Relaxed structures from a DFT study of P on In's site near the interface of pseudomorphic In0.5Ga0.5As on InP(001)

They can include metastable forms and reference structures, such as a clean host or a free molecule. Learned potentials proposed many of the starting structures, and made any amorphous part.

A periodic cell (As56Ga24In71P41), relaxed in r2SCAN:
192
Lattice="11.8138 0 0 0 11.8138 0 0 0 35.5036" pbc="T T T"
As 4.373 1.572 0.754
As 10.28 1.572 0.761
As 1.533 4.338 0.754
As 7.44 4.338 0.761
As 4.373 7.48 0.761
As 10.284 7.475 0.756
As 1.532 10.245 0.761
As 7.436 10.249 0.756
In 5.904 0.004 2.199
In 11.812 0 2.201
Ga 2.953 2.955 2.231
Ga 8.86 2.955 2.237
In 0.002 5.906 2.199
In 5.907 5.91 2.2
Ga 2.953 8.862 2.237
Ga 8.86 8.862 2.228
As 1.602 1.461 3.68
As 7.508 1.461 3.683
As 4.304 4.448 3.68
As 10.212 4.449 3.683
As 1.602 7.367 3.683
As 7.511 7.37 3.68
As 4.304 10.356 3.683
As 10.209 10.354 3.68
In 0 2.954 5.135
In 5.905 2.955 5.135
In 5.907 8.862 5.135
In 11.812 8.861 5.135
Ga 2.952 0.002 5.162
Ga 8.859 0 5.162
Ga 2.953 5.907 5.162
Ga 8.861 5.909 5.161
As 4.318 1.478 6.615
As 10.225 1.477 6.614
As 1.588 4.43 6.615
As 7.495 4.431 6.614
As 4.319 7.385 6.614
As 10.225 7.385 6.616
As 1.587 10.337 6.614
As 7.495 10.337 6.616
In -0.001 0 8.093
In 5.906 0.001 8.093
Ga 2.953 2.954 8.075
Ga 8.86 2.954 8.074
In 0 5.907 8.093
In 5.907 5.908 8.093
Ga 2.953 8.861 8.074
Ga 8.86 8.861 8.076
As 1.596 1.485 9.549
As 7.503 1.485 9.549
As 4.311 4.422 9.549
As 10.217 4.422 9.549
As 1.597 7.392 9.549
As 4.31 10.329 9.549
As 7.503 7.392 9.55
As 10.217 10.329 9.55
Ga 2.953 0 11.008
Ga 8.859 0 11.008
In -0.001 2.953 11.028
In 5.907 2.953 11.028
Ga 2.953 5.907 11.008
Ga 8.861 5.906 11.008
In 0 8.859 11.028
In 5.906 8.861 11.028
As 4.318 1.46 12.483
As 10.224 1.46 12.484
As 1.589 4.446 12.483
As 7.496 4.446 12.483
As 4.318 7.367 12.484
As 10.226 7.365 12.484
As 1.588 10.353 12.484
As 7.494 10.354 12.484
Ga 2.953 2.953 13.92
Ga 8.86 2.953 13.921
Ga 2.953 8.86 13.921
Ga 8.86 8.859 13.919
In 5.905 0 13.987
In 0.001 5.905 13.987
In 5.907 5.907 13.985
In 11.812 11.812 13.985
As 1.601 1.509 15.416
As 7.508 1.511 15.418
As 4.306 4.395 15.416
As 10.212 4.393 15.419
As 1.604 7.416 15.418
As 7.509 7.417 15.416
As 4.302 10.303 15.418
As 10.211 10.3 15.415
Ga 2.958 5.906 16.848
Ga 8.861 5.907 16.847
Ga 2.949 11.812 16.848
Ga 8.858 11.811 16.845
In 11.812 2.947 16.926
In 5.908 2.957 16.925
In 0 8.858 16.923
In 5.907 8.86 16.922
As 4.364 1.374 18.336
As 10.268 1.365 18.341
As 1.543 4.53 18.336
As 7.452 4.536 18.343
As 4.369 7.281 18.343
As 10.271 7.281 18.342
As 1.538 10.437 18.344
As 7.449 10.438 18.342
In 8.86 2.949 19.899
In 2.953 2.952 19.894
In 0.003 5.903 19.948
In 2.954 8.859 19.901
In 8.86 8.859 19.903
In 5.903 0.001 19.95
In 5.922 5.92 19.958
In 11.798 11.797 19.959
P 1.464 1.492 21.389
P 7.375 1.496 21.405
P 4.443 4.411 21.389
P 10.346 4.403 21.399
P 1.467 7.406 21.404
P 7.389 7.417 21.427
P 4.441 10.312 21.406
P 10.33 10.3 21.428
In 0.001 2.944 22.894
In 5.905 2.959 22.894
In 2.962 5.906 22.85
In 8.894 5.918 22.879
In 11.791 8.823 22.928
In 5.929 8.891 22.929
In 2.944 11.811 22.852
In 8.828 11.794 22.887
P 4.404 1.485 24.335
P 10.318 1.465 24.348
P 1.504 4.419 24.334
P 7.4 4.441 24.346
P 4.428 7.388 24.347
P 1.473 10.331 24.347
P 10.347 7.345 24.435
P 7.372 10.363 24.448
In 5.867 0.039 25.823
In 2.955 2.954 25.821
In 8.859 2.954 25.828
In 0.038 5.868 25.817
In 5.962 5.964 25.803
In 2.951 8.861 25.828
P 8.86 8.868 25.803
In 11.758 11.76 25.808
P 7.522 7.531 27.217
P 10.195 10.206 27.228
P 1.443 1.448 27.279
P 7.368 1.488 27.298
P 10.35 4.423 27.296
P 4.463 4.465 27.278
P 1.481 7.373 27.295
P 4.419 10.351 27.297
In 8.899 5.942 28.744
In 11.781 8.827 28.746
In 5.937 8.902 28.745
In 2.934 0.003 28.774
In -0.001 2.938 28.773
In 5.906 2.975 28.773
In 2.97 5.91 28.772
In 8.821 11.791 28.753
P 4.418 1.494 30.236
P 10.32 1.459 30.222
P 1.488 4.419 30.235
P 7.401 4.459 30.217
P 4.456 7.406 30.217
P 1.449 10.32 30.218
P 10.332 7.393 30.268
P 7.386 10.334 30.27
In 5.893 0.015 31.709
In 2.953 2.956 31.745
In 8.86 2.96 31.713
In 0.012 5.897 31.708
In 5.913 5.917 31.696
In 2.953 8.863 31.711
In 11.805 11.809 31.697
In 8.859 8.863 31.763
P 1.465 1.451 33.193
P 7.379 1.468 33.19
P 10.341 4.446 33.192
P 4.441 4.461 33.193
P 1.482 7.365 33.19
P 7.375 7.361 33.209
P 4.424 10.361 33.191
P 10.344 10.364 33.209
In 2.948 0.001 34.706
In 8.855 0.01 34.706
In 5.907 2.96 34.652
In 11.812 2.951 34.653
In 2.957 5.911 34.705
In 8.863 5.903 34.707
In 0.007 8.858 34.653
In 5.899 8.867 34.654

A periodic cell (As56Ga24In71P41), relaxed in r2SCAN:
192
Lattice="11.8138 0 0 0 11.8138 0 0 0 35.5036" pbc="T T T"
As 4.371 1.577 0.741
As 10.28 1.588 0.74
As 1.526 4.348 0.735
As 7.441 4.35 0.744
As 4.37 7.494 0.742
As 10.277 7.488 0.749
As 1.541 10.26 0.736
As 7.43 10.262 0.729
In 0.003 0.015 2.175
In 5.905 0.011 2.184
Ga 2.95 2.965 2.214
Ga 8.861 2.967 2.221
In 0 5.918 2.185
In 5.906 5.922 2.181
Ga 2.951 8.874 2.22
Ga 8.851 8.877 2.212
As 1.602 1.47 3.67
As 7.51 1.47 3.671
As 4.305 4.458 3.667
As 10.213 4.459 3.674
As 1.603 7.376 3.672
As 7.508 7.379 3.67
As 4.305 10.365 3.673
As 10.212 10.367 3.663
In 0.001 2.963 5.127
In 5.907 2.964 5.124
In 5.907 8.87 5.127
In 11.812 8.872 5.122
Ga 2.954 0.01 5.153
Ga 8.863 0.009 5.15
Ga 2.955 5.916 5.152
Ga 8.861 5.918 5.152
As 4.322 1.485 6.611
As 10.229 1.484 6.612
As 1.592 4.436 6.611
As 7.498 4.437 6.611
As 4.322 7.391 6.612
As 10.229 7.393 6.611
As 1.59 10.343 6.61
As 7.5 10.343 6.61
In 0.004 0.006 8.09
In 5.911 0.006 8.089
Ga 2.957 2.959 8.073
Ga 8.864 2.959 8.073
In 0.004 5.913 8.089
In 5.911 5.913 8.09
Ga 2.957 8.866 8.073
Ga 8.864 8.866 8.073
As 1.602 1.487 9.553
As 7.509 1.486 9.553
As 4.317 4.426 9.552
As 10.224 4.426 9.553
As 1.602 7.394 9.553
As 7.51 7.395 9.553
As 4.317 10.333 9.553
As 10.223 10.332 9.553
Ga 2.96 0.002 11.013
Ga 8.867 0 11.014
In 0.007 2.955 11.032
In 5.912 2.955 11.031
Ga 2.96 5.908 11.013
Ga 8.867 5.91 11.014
In 0.007 8.862 11.031
In 5.914 8.863 11.032
As 4.326 1.461 12.495
As 10.234 1.459 12.494
As 1.599 4.444 12.496
As 7.503 4.445 12.493
As 4.327 7.366 12.493
As 10.236 7.368 12.495
As 1.597 10.352 12.494
As 7.506 10.35 12.498
Ga 2.963 2.951 13.938
Ga 8.868 2.951 13.931
Ga 2.963 8.858 13.931
Ga 8.874 8.858 13.939
In 5.915 -0.001 13.995
In 0.009 5.904 13.996
In 5.914 5.903 13.995
In 0.007 11.81 13.997
As 1.611 1.503 15.437
As 7.519 1.508 15.434
As 4.318 4.392 15.44
As 10.223 4.39 15.432
As 1.614 7.412 15.433
As 7.525 7.404 15.434
As 4.315 10.3 15.432
As 10.223 10.304 15.445
Ga 8.87 0.006 16.875
In 0.007 2.944 16.942
In 5.92 2.946 16.948
Ga 2.964 5.904 16.868
Ga 8.871 5.889 16.871
In 0.015 8.852 16.944
In 5.928 8.859 16.928
Ga 2.962 11.804 16.867
As 4.378 1.361 18.364
As 10.275 1.382 18.382
As 1.549 4.525 18.359
As 7.479 4.5 18.382
As 4.395 7.279 18.351
As 10.277 7.273 18.361
As 1.556 10.429 18.371
As 7.46 10.436 18.363
In 2.956 2.938 19.911
In 3 8.861 19.915
In 8.881 8.864 19.919
In 8.877 2.939 19.993
In 5.933 5.897 19.962
In 11.81 5.888 19.971
In 5.919 11.804 19.982
In 11.811 11.799 19.977
P 1.472 1.487 21.417
P 4.463 4.386 21.397
P 1.507 7.386 21.381
P 7.395 7.413 21.426
P 7.403 1.43 21.486
P 10.352 4.434 21.494
P 4.457 10.317 21.459
P 10.366 10.281 21.451
In 2.952 5.863 22.844
In 2.942 0.004 22.91
In 11.807 2.898 22.947
In 5.928 2.951 22.917
In 5.889 8.798 22.938
In 0.13 8.876 22.904
In 8.865 5.977 22.951
In 8.891 11.731 22.972
P 1.508 4.389 24.347
P 10.309 1.438 24.423
P 4.422 1.495 24.363
P 7.39 4.463 24.372
P 4.359 7.364 24.353
P 10.467 7.459 24.448
P 1.462 10.408 24.43
P 7.342 10.244 24.528
In 0.106 5.873 25.848
In 5.864 5.92 25.794
In 2.944 8.894 25.849
In 5.864 0.059 25.881
In 2.926 2.912 25.868
In 8.838 2.965 25.855
P 10.33 9.035 26.033
In 11.531 11.622 26.006
P 8.25 9.441 26.425
P 7.322 7.547 27.212
P 1.377 1.427 27.276
P 7.451 1.429 27.326
P 4.453 4.416 27.308
P 10.346 4.463 27.281
P 1.514 7.39 27.331
P 4.403 10.37 27.332
In 9.14 11.572 28.458
In 11.631 8.882 28.584
In 8.875 5.995 28.701
In 2.883 0.022 28.78
In 5.949 2.921 28.773
In 11.788 2.943 28.786
In 2.978 5.901 28.798
In 5.862 8.918 28.847
P 10.272 1.448 30.173
P 4.413 1.489 30.227
P 1.474 4.425 30.235
P 7.39 4.491 30.179
P 10.305 7.438 30.222
P 1.369 10.308 30.154
P 7.48 10.388 30.156
P 4.407 7.404 30.275
In 5.956 0.015 31.637
In 11.779 0.026 31.649
In 2.95 2.96 31.736
In 8.861 2.971 31.666
In 5.912 5.922 31.704
In 11.81 5.934 31.669
In 2.883 8.897 31.696
In 8.829 8.903 31.728
P 4.436 10.381 33.127
P 1.458 1.451 33.17
P 7.378 1.49 33.161
P 4.433 4.466 33.188
P 10.334 4.468 33.157
P 1.45 7.383 33.185
P 7.378 7.38 33.193
P 10.336 10.383 33.184
In 5.906 2.964 34.639
In 11.807 2.967 34.618
In 5.883 8.883 34.62
In 11.798 8.885 34.643
In 2.963 0.01 34.665
In 8.854 0.029 34.678
In 2.946 5.928 34.686
In 8.864 5.917 34.686

A periodic cell (As56Ga24In71P41, charge +1, net moment 1 μB), relaxed in r2SCAN:
192
Lattice="11.8138 0 0 0 11.8138 0 0 0 35.5036" pbc="T T T"
As 4.384 1.565 0.745
As 1.543 4.334 0.747
As 10.298 7.466 0.745
As 10.291 1.566 0.76
As 7.45 4.331 0.758
As 4.385 7.474 0.76
As 1.545 10.239 0.758
As 7.446 10.244 0.751
In 5.914 -0.001 2.199
Ga 2.963 2.95 2.227
Ga 8.87 2.95 2.239
In 0.012 5.901 2.2
In 5.918 5.904 2.202
Ga 2.963 8.858 2.238
Ga 8.872 8.855 2.223
In 0.009 11.808 2.202
As 1.611 1.461 3.676
As 7.514 1.459 3.68
As 4.311 4.445 3.676
As 10.22 4.447 3.68
As 1.609 7.365 3.679
As 7.52 7.368 3.675
As 10.216 10.35 3.676
As 4.312 10.355 3.68
In 0.008 2.953 5.135
In 5.912 2.954 5.135
In 0.005 8.86 5.135
In 5.915 8.861 5.133
Ga 2.959 0.002 5.16
Ga 2.96 5.907 5.16
Ga 8.868 5.909 5.16
Ga 8.865 11.813 5.16
As 4.321 1.481 6.614
As 10.228 1.48 6.612
As 1.592 4.433 6.613
As 7.499 4.434 6.612
As 4.322 7.387 6.612
As 10.229 7.388 6.614
As 1.591 10.341 6.612
As 7.499 10.34 6.614
In 0.003 0.004 8.091
In 5.909 0.004 8.091
Ga 2.956 2.958 8.073
Ga 8.863 2.959 8.072
In 0.003 5.911 8.091
In 5.91 5.911 8.091
Ga 2.956 8.865 8.072
Ga 8.863 8.865 8.074
As 1.596 1.492 9.548
As 7.503 1.492 9.548
As 4.31 4.43 9.548
As 10.217 4.43 9.549
As 1.596 7.399 9.548
As 7.503 7.399 9.549
As 4.31 10.337 9.549
As 10.217 10.336 9.549
Ga 2.952 0.009 11.006
Ga 8.859 0.009 11.005
In 0 2.962 11.024
In 5.905 2.961 11.025
Ga 2.952 5.915 11.005
Ga 8.859 5.917 11.007
In 5.906 8.869 11.024
In 11.812 8.868 11.026
As 4.313 1.473 12.487
As 10.221 1.472 12.482
As 1.585 4.457 12.484
As 7.491 4.457 12.484
As 4.314 7.379 12.482
As 10.219 7.381 12.489
As 1.584 10.364 12.483
As 7.491 10.365 12.484
Ga 2.948 2.967 13.922
Ga 8.856 2.966 13.915
Ga 2.949 8.872 13.916
Ga 8.853 8.876 13.924
In 5.902 0.012 13.982
In 11.809 0.013 13.98
In 5.901 5.919 13.98
In 11.81 5.918 13.98
As 1.593 1.524 15.421
As 7.503 1.526 15.417
As 4.297 4.415 15.423
As 10.204 4.41 15.417
As 1.597 7.431 15.417
As 7.496 7.432 15.422
As 4.296 10.318 15.418
As 10.204 10.325 15.423
Ga 2.944 0.013 16.843
Ga 8.853 0.025 16.849
Ga 2.944 5.925 16.849
Ga 8.852 5.922 16.839
In 5.903 2.971 16.917
In 11.803 2.968 16.921
In 5.888 8.873 16.924
In 11.809 8.877 16.913
As 4.355 1.393 18.336
As 1.528 4.552 18.345
As 7.442 4.552 18.344
As 10.267 7.296 18.334
As 1.531 10.453 18.346
As 7.44 10.454 18.336
As 10.254 1.408 18.359
As 4.338 7.306 18.361
In 5.897 0.017 19.933
In 11.801 0.017 19.942
In 2.944 2.971 19.885
In 8.852 2.997 19.921
In 5.898 5.928 19.943
In 11.8 5.928 19.949
In 2.918 8.876 19.924
In 8.855 8.874 19.878
P 1.455 1.523 21.395
P 7.363 1.515 21.4
P 4.423 4.429 21.396
P 7.371 7.437 21.402
P 4.432 10.335 21.403
P 10.322 10.328 21.402
P 10.329 4.47 21.452
P 1.415 7.426 21.451
In 2.946 0.026 22.839
In 8.835 0.005 22.853
In 5.888 2.968 22.882
In 11.807 2.972 22.898
In 2.944 5.921 22.856
In 8.818 5.965 22.901
In 5.912 8.895 22.9
In 11.762 8.908 22.942
P 4.412 1.487 24.341
P 10.321 1.467 24.339
P 4.434 7.393 24.34
P 1.5 10.344 24.35
P 7.398 4.428 24.351
P 1.466 4.463 24.355
P 7.414 10.334 24.396
P 10.243 7.472 24.553
In 5.899 0.016 25.801
In 8.868 2.944 25.826
In 2.946 2.967 25.817
In 5.957 5.95 25.78
In 2.97 8.86 25.825
In 11.776 11.769 25.778
In 0.015 5.9 25.882
P 8.918 8.805 25.853
P 7.601 7.499 27.18
P 10.226 10.125 27.177
P 1.455 1.433 27.273
P 7.382 1.469 27.282
P 10.358 4.398 27.304
P 4.481 4.456 27.274
P 1.516 7.372 27.305
P 4.447 10.344 27.281
In 5.974 8.905 28.724
In 8.821 11.753 28.725
In 0.024 2.919 28.779
In 5.92 2.954 28.767
In 2.994 5.89 28.78
In 8.935 5.904 28.776
In 0.006 8.793 28.773
In 2.96 11.807 28.767
P 10.334 1.416 30.187
P 4.433 1.482 30.23
P 1.505 4.406 30.234
P 7.409 4.438 30.212
P 4.499 7.395 30.188
P 1.472 10.316 30.209
P 10.352 7.378 30.279
P 7.409 10.316 30.265
In 5.909 0.004 31.707
In 8.877 2.927 31.699
In 0.034 5.879 31.721
In 5.932 5.905 31.701
In 2.985 8.85 31.697
In 0.008 11.795 31.7
In 2.97 2.944 31.75
In 8.878 8.85 31.778
P 1.478 1.44 33.186
P 7.395 1.454 33.181
P 10.352 4.422 33.177
P 4.455 4.452 33.187
P 7.389 7.349 33.208
P 1.509 7.358 33.176
P 4.44 10.349 33.18
P 10.361 10.355 33.208
In 8.871 0.001 34.71
In 0.011 2.939 34.655
In 5.924 2.951 34.651
In 2.974 5.903 34.708
In 8.879 5.884 34.705
In 0.029 8.847 34.652
In 5.912 8.857 34.656
In 2.961 11.803 34.704

A periodic cell (As56Ga24In71P41, charge +2), relaxed in r2SCAN:
192
Lattice="11.8138 0 0 0 11.8138 0 0 0 35.5036" pbc="T T T"
As 4.369 1.573 0.745
As 1.525 4.345 0.745
As 10.281 7.475 0.745
As 7.427 10.257 0.746
As 10.275 1.577 0.76
As 7.434 4.341 0.761
As 4.367 7.483 0.76
As 1.528 10.249 0.761
In 5.899 0.008 2.205
In 11.807 0.005 2.208
Ga 2.948 2.959 2.229
Ga 8.855 2.958 2.244
In 5.902 5.914 2.208
In 11.81 5.91 2.205
Ga 2.948 8.865 2.244
Ga 8.855 8.865 2.224
As 1.6 1.466 3.677
As 7.504 1.464 3.682
As 4.299 4.449 3.677
As 10.209 4.451 3.682
As 1.597 7.37 3.682
As 7.508 7.374 3.676
As 4.301 10.358 3.682
As 10.204 10.354 3.676
In 5.902 2.958 5.139
In 11.812 2.957 5.139
In 5.905 8.865 5.138
In 11.808 8.864 5.138
Ga 2.95 0.005 5.163
Ga 8.856 0.001 5.163
Ga 2.95 5.909 5.164
Ga 8.858 5.912 5.163
As 4.316 1.48 6.616
As 10.223 1.478 6.614
As 1.586 4.432 6.616
As 7.493 4.434 6.614
As 4.317 7.386 6.614
As 10.223 7.387 6.616
As 1.586 10.34 6.615
As 7.493 10.339 6.617
In 5.905 0.003 8.093
In 11.812 0.003 8.093
Ga 2.952 2.955 8.075
Ga 8.859 2.956 8.075
In 5.905 5.91 8.093
In 11.812 5.91 8.093
Ga 2.952 8.863 8.075
Ga 8.859 8.862 8.075
As 1.596 1.486 9.552
As 7.503 1.485 9.553
As 4.309 4.424 9.551
As 10.216 4.425 9.552
As 1.595 7.393 9.553
As 7.503 7.393 9.551
As 4.31 10.331 9.553
As 10.216 10.331 9.551
Ga 2.953 0.002 11.007
Ga 8.861 0 11.008
In 0.001 2.956 11.024
In 5.904 2.954 11.025
Ga 2.953 5.907 11.007
Ga 8.859 5.909 11.008
In 5.908 8.862 11.026
In 11.811 8.862 11.026
As 4.316 1.464 12.492
As 10.226 1.462 12.486
As 1.59 4.445 12.492
As 7.494 4.447 12.486
As 4.318 7.369 12.486
As 10.221 7.372 12.492
As 1.588 10.354 12.486
As 7.498 10.351 12.492
Ga 2.953 2.954 13.927
Ga 8.86 2.954 13.912
Ga 2.953 8.861 13.913
Ga 8.86 8.861 13.931
In 0.002 0.003 13.979
In 5.908 0 13.979
In 5.904 5.906 13.979
In 11.812 5.909 13.978
As 1.601 1.508 15.433
As 7.51 1.512 15.418
As 4.304 4.402 15.433
As 10.209 4.397 15.418
As 1.604 7.418 15.419
As 7.501 7.409 15.432
As 4.302 10.305 15.419
As 10.218 10.314 15.432
Ga 8.863 0.014 16.844
Ga 2.946 5.913 16.848
Ga 8.856 5.895 16.844
Ga 2.959 11.81 16.848
In 5.911 2.951 16.916
In 11.809 2.959 16.916
In 0.014 8.867 16.917
In 5.891 8.856 16.918
As 10.275 7.281 18.328
As 7.443 10.443 18.328
As 4.37 1.374 18.35
As 10.263 1.398 18.364
As 1.534 4.537 18.351
As 7.454 4.513 18.365
As 4.341 7.293 18.367
As 1.563 10.432 18.368
In 8.858 8.862 19.849
In 0.013 0.018 19.929
In 2.951 2.955 19.881
In 8.858 2.955 19.949
In 5.889 5.892 19.929
In 11.802 5.917 19.938
In 5.914 11.808 19.939
In 2.952 8.862 19.953
P 1.472 1.512 21.411
P 4.426 4.402 21.411
P 7.375 7.415 21.371
P 10.338 10.312 21.371
P 7.378 1.451 21.458
P 10.335 4.463 21.457
P 1.416 7.41 21.457
P 4.484 10.318 21.458
In 2.965 0.017 22.849
In 2.933 5.897 22.85
In 5.892 2.941 22.892
In 0.006 2.974 22.892
In 8.793 5.944 22.871
In 5.937 8.804 22.916
In 11.777 8.924 22.916
In 8.919 11.782 22.872
P 10.325 1.486 24.349
P 7.383 4.431 24.349
P 4.404 7.38 24.349
P 1.492 10.352 24.349
P 4.452 1.44 24.371
P 1.444 4.476 24.371
P 10.155 7.555 24.519
P 7.555 10.176 24.519
In 2.948 2.958 25.819
In 8.854 2.959 25.822
In 5.925 5.937 25.769
In 2.947 8.866 25.822
P 8.854 8.865 25.824
In 11.783 11.794 25.769
In 11.782 5.939 25.883
In 5.926 11.792 25.883
P 7.549 7.566 27.126
P 10.156 10.168 27.125
P 1.437 1.452 27.277
P 7.377 1.497 27.295
P 10.329 4.424 27.295
P 4.455 4.468 27.277
P 1.482 7.393 27.296
P 4.41 10.341 27.296
In 2.931 0.017 28.78
In 0.002 2.947 28.778
In 5.889 2.974 28.779
In 2.959 5.904 28.779
In 8.915 5.947 28.756
In 11.772 8.806 28.754
In 5.932 8.929 28.756
In 8.79 11.789 28.758
P 10.32 1.444 30.187
P 4.41 1.498 30.234
P 1.48 4.424 30.234
P 7.385 4.478 30.187
P 4.465 7.402 30.188
P 1.425 10.332 30.187
P 10.319 7.403 30.272
P 7.385 10.332 30.273
In 5.883 0.023 31.723
In 11.798 0 31.709
In 8.852 2.961 31.695
In 0.006 5.899 31.722
In 5.907 5.922 31.709
In 2.945 8.868 31.694
In 2.945 2.961 31.759
In 8.852 8.867 31.794
P 1.457 1.455 33.186
P 7.376 1.48 33.173
P 10.329 4.441 33.173
P 4.434 4.466 33.186
P 1.483 7.374 33.172
P 7.365 7.362 33.209
P 4.408 10.361 33.173
P 10.34 10.372 33.209
In 2.939 0.002 34.712
In 8.849 0.022 34.714
In 5.904 2.966 34.658
In 11.802 2.955 34.658
In 2.952 5.918 34.711
In 8.856 5.898 34.714
In 0.008 8.863 34.66
In 5.884 8.872 34.66

A periodic cell (As56Ga24In71P41, charge +1, net moment 1 μB), relaxed in r2SCAN:
192
Lattice="11.8138 0 0 0 11.8138 0 0 0 35.5036" pbc="T T T"
As 1.521 4.348 0.746
As 7.421 10.262 0.741
As 4.361 1.583 0.752
As 10.267 1.585 0.755
As 7.428 4.349 0.759
As 4.36 7.491 0.756
As 10.268 7.49 0.758
As 1.52 10.254 0.759
In 5.894 0.012 2.191
In 11.8 0.012 2.193
Ga 2.941 2.965 2.227
Ga 8.85 2.965 2.234
In 5.896 5.92 2.193
In 11.804 5.916 2.191
Ga 2.941 8.87 2.234
Ga 8.843 8.877 2.224
As 1.594 1.466 3.676
As 7.501 1.465 3.678
As 4.296 4.457 3.675
As 10.206 4.457 3.678
As 1.594 7.37 3.679
As 7.501 7.376 3.676
As 4.297 10.364 3.677
As 10.2 10.364 3.675
In 5.899 2.961 5.127
In 11.808 2.96 5.129
In 5.9 8.868 5.129
In 11.805 8.868 5.127
Ga 2.946 0.006 5.158
Ga 8.853 0.006 5.16
Ga 2.947 5.912 5.16
Ga 8.854 5.915 5.158
As 4.317 1.482 6.61
As 10.223 1.481 6.611
As 1.587 4.429 6.612
As 7.493 4.43 6.61
As 4.317 7.388 6.611
As 10.223 7.389 6.612
As 1.586 10.336 6.61
As 7.493 10.336 6.612
In -0.001 0.001 8.088
In 5.906 0.002 8.088
Ga 2.953 2.953 8.075
Ga 8.86 2.954 8.075
In -0.001 5.908 8.088
In 5.907 5.909 8.088
Ga 2.953 8.861 8.075
Ga 8.859 8.861 8.075
As 1.6 1.478 9.547
As 7.507 1.477 9.548
As 4.315 4.42 9.546
As 10.223 4.42 9.547
As 1.601 7.385 9.548
As 7.507 7.385 9.548
As 4.316 10.327 9.547
As 10.222 10.327 9.547
In 0.006 2.949 11.026
In 5.911 2.949 11.025
Ga 2.96 5.9 11.012
Ga 8.867 5.901 11.011
In 0.005 8.855 11.025
In 5.914 8.856 11.027
Ga 2.959 11.808 11.011
Ga 8.866 11.807 11.013
As 4.329 1.452 12.483
As 10.237 1.452 12.483
As 1.6 4.433 12.485
As 7.505 4.434 12.482
As 4.33 7.359 12.483
As 10.237 7.358 12.484
As 1.599 10.341 12.482
As 7.508 10.338 12.488
Ga 2.965 2.941 13.932
Ga 8.871 2.942 13.926
Ga 2.965 8.85 13.925
Ga 8.876 8.845 13.934
In 0.012 5.895 13.989
In 5.92 5.896 13.987
In 0.012 11.802 13.987
In 5.918 11.803 13.987
As 1.619 1.489 15.422
As 7.524 1.494 15.417
As 4.326 4.382 15.421
As 10.228 4.38 15.417
As 1.619 7.401 15.418
As 7.526 7.393 15.424
As 4.321 10.289 15.416
As 10.235 10.287 15.423
In 0.011 2.932 16.93
In 5.926 2.936 16.934
Ga 2.975 5.894 16.856
Ga 8.88 5.882 16.865
In 0.026 8.843 16.939
In 5.922 8.842 16.926
Ga 2.973 11.794 16.862
Ga 8.878 11.797 16.854
As 10.29 1.348 18.346
As 4.393 1.351 18.348
As 1.564 4.508 18.329
As 4.392 7.265 18.347
As 10.291 7.266 18.343
As 7.464 10.421 18.336
As 7.479 4.492 18.357
As 1.582 10.408 18.359
In 2.974 2.934 19.902
In 8.881 2.906 19.942
In 3.001 8.841 19.944
In 8.873 8.848 19.909
In 0.026 5.882 19.951
In 5.942 5.891 19.961
In 0.017 11.779 19.961
In 5.934 11.789 19.971
P 1.494 1.47 21.391
P 4.468 4.383 21.39
P 10.37 4.385 21.393
P 1.49 7.383 21.396
P 7.431 7.366 21.41
P 10.387 10.259 21.409
P 7.408 1.43 21.458
P 4.507 10.286 21.458
In 2.968 5.876 22.845
In 0.032 2.94 22.887
In 5.933 2.943 22.911
In 8.997 5.952 22.914
In 5.978 8.783 22.947
In 8.941 11.743 22.904
In 2.962 11.787 22.87
In 11.765 8.724 22.958
P 4.415 1.478 24.343
P 1.489 4.434 24.34
P 7.427 4.456 24.315
P 1.462 10.306 24.315
P 10.327 1.493 24.351
P 4.401 7.38 24.351
P 10.193 7.506 24.483
P 7.466 10.269 24.515
In 11.754 5.965 25.7
In 5.879 0.028 25.848
In 2.945 2.962 25.828
In 8.842 2.977 25.84
In 5.952 5.949 25.761
In 2.93 8.878 25.839
In 11.772 11.77 25.761
P 8.087 9.637 26.588
P 7.464 7.56 27.209
P 10.162 10.262 27.212
P 1.423 1.453 27.274
P 7.366 1.505 27.306
P 4.456 4.484 27.274
P 10.363 4.456 27.255
P 1.447 7.36 27.254
P 4.403 10.352 27.306
In 8.921 5.961 28.714
In 11.758 8.801 28.713
In 2.917 0.014 28.769
In 8.835 0.032 28.8
In 5.892 2.991 28.768
In 11.799 2.971 28.752
In 2.935 5.923 28.752
In 5.878 8.884 28.795
P 4.402 1.508 30.229
P 10.32 1.522 30.246
P 1.473 4.432 30.229
P 7.384 4.504 30.187
P 4.389 7.403 30.244
P 1.4 10.334 30.186
P 10.31 7.413 30.268
P 7.365 10.353 30.268
In 5.877 0.03 31.707
In 11.787 0.017 31.695
In 2.938 2.969 31.739
In 8.835 3.009 31.712
In 5.889 5.933 31.695
In 11.809 5.912 31.698
In 2.9 8.886 31.71
In 8.83 8.889 31.762
P 1.454 1.464 33.19
P 7.362 1.495 33.178
P 4.425 4.47 33.19
P 10.325 4.474 33.194
P 1.452 7.378 33.193
P 7.355 7.375 33.205
P 4.394 10.377 33.178
P 10.328 10.382 33.204
In 11.795 2.965 34.644
In 5.874 8.882 34.641
In 2.932 0.015 34.704
In 8.839 0.032 34.694
In 5.891 2.974 34.651
In 2.942 5.925 34.697
In 8.845 5.923 34.708
In 11.797 8.875 34.654
